First-principles data

At the rev-vdW-DF2 level, an ordered monolayer of the aminosilane C15H35NSi (O-H* + R-SiMe2(NMe2) → O-SiMe2R* + HNMe2, R = undecyl) on fully OH-capped 4H-SiC(0001) surface, one OH per topmost Si (2.44 molecules per nm², 1 per cell) (remark: this kind of calculation missed its lab check; on the hexagonally stacked one of this polytype's two terraces) shows a monolayer thickness (from the uncoated surface's top atom to the molecules', not counting H) of 8.8 Å.
According to rev-vdW-DF2, an ordered monolayer of the aminosilane C10H16F9NSi (O-H* + R-SiMe2(NMe2) → O-SiMe2R* + HNMe2, R = 1H,1H,2H,2H-perfluorohexyl) on OH-terminated α-quartz SiO2(0001) with 9.7 geminal OH groups per nm² (3.25 molecules per nm², 2 per cell) (remark: this kind of calculation missed its lab check) has a monolayer thickness (from the uncoated surface's top atom to the molecules', not counting H) of 10.5 Å.
According to rev-vdW-DF2, an ordered monolayer of the amine C18H39N (R-NH2 → RNH2*, R = octadecyl) on bare (110)-oriented NiAl surface (3.46 molecules per nm², 2 per cell) (remark: this kind of calculation missed its lab check) has a monolayer thickness (from the uncoated surface's top atom to the molecules', not counting H) of 16.1 Å.
At the rev-vdW-DF2 level, an ordered monolayer of the carboxylic acid C12H25NO2 (R-COOH → RCOO* + ½ H2, R = 11-aminoundecyl) on bare RuAl(110) (5.32 molecules per nm², 2 per cell) (remark: this kind of calculation missed its lab check; r2SCAN+rVV10's magnetism here may be an artefact) shows a monolayer thickness (from the uncoated surface's top atom to the molecules', not counting H) of 16.5 Å.
At the rev-vdW-DF2 level, an ordered monolayer of the phosphonic acid C4H11O3P (R-PO(OH)2 → RPO3H* + ½ H2, R = butyl) on bare Rh(111) (3.22 molecules per nm², 1 per cell) (remark: this kind of calculation missed its lab check) shows a monolayer thickness (from the uncoated surface's top atom to the molecules', not counting H) of 5.9 Å.
According to rev-vdW-DF2, an ordered monolayer of the phosphonic acid C12H27O3P (R-PO(OH)2 → RPO3H* + ½ H2, R = dodecyl) on clean aluminum (111) surface (4.84 molecules per nm², 1 per cell) (remark: this kind of calculation missed its lab check) has a monolayer thickness (from the uncoated surface's top atom to the molecules', not counting H) of 15.7 Å.
At the rev-vdW-DF2 level, an ordered monolayer of the carboxylic acid C12H25NO2 (R-COOH → RCOO* + ½ H2, R = 11-aminoundecyl) on clean cobalt (0001) surface (4.76 molecules per nm², 1 per cell) (remark: this kind of calculation missed its lab check) shows a monolayer thickness (from the uncoated surface's top atom to the molecules', not counting H) of 15.2 Å.
According to rev-vdW-DF2, an ordered monolayer of the amine C12H27N (R-NH2 → RNH2*, R = dodecyl) on bare tetragonal SrTiO3(001), SrO-ended (3.3 molecules per nm², 1 per cell) (remark: this kind of calculation missed its lab check) has a monolayer thickness (from the uncoated surface's top atom to the molecules', not counting H) of 10.8 Å.
According to rev-vdW-DF2, an ordered monolayer of the phosphonic acid C7H9O3P (R-PO(OH)2 → RPO3H* + ½ H2, R = benzyl) on clean nickel (111) surface (3.21 molecules per nm², 1 per cell) (remark: this kind of calculation missed its lab check) has a monolayer thickness (from the uncoated surface's top atom to the molecules', not counting H) of 6.7 Å.
At the rev-vdW-DF2 level, an ordered monolayer of the silanetriol C12H28O3Si (O-H* + R-Si(OH)3 → O-Si(OH)2R* + H2O, R = dodecyl) on hydroxylated rutile SnO2(110), with 4.7 terminal OH and 4.7 bridging OH per nm² (3.11 molecules per nm², 2 per cell) (remark: this kind of calculation missed its lab check; sensitive to the slab's thickness; the silanes aren't cross-linked) shows a monolayer thickness (from the uncoated surface's top atom to the molecules', not counting H) of 10.6 Å.
According to rev-vdW-DF2, an ordered monolayer of the carboxylic acid C12H22O2 (R-COOH → RCOO* + H*, R = undec-10-enyl, H* on a surface anion) on bare wurtzite ZnO(10-10) (3.98 molecules per nm², 2 per cell) (remark: this kind of calculation missed its lab check) has a monolayer thickness (from the uncoated surface's top atom to the molecules', not counting H) of 11.9 Å.
At the rev-vdW-DF2 level, an ordered monolayer of the phosphonic acid C11H23O3P (R-PO(OH)2 → RPO3H* + H*, R = undec-10-enyl, H* on a surface anion) on bare (10-10)-oriented GaN surface (2.43 molecules per nm², 2 per cell) (remark: this kind of calculation missed its lab check; protons moved, so the layer isn't quite the equation's product) shows a monolayer thickness (from the uncoated surface's top atom to the molecules', not counting H) of 8.5 Å.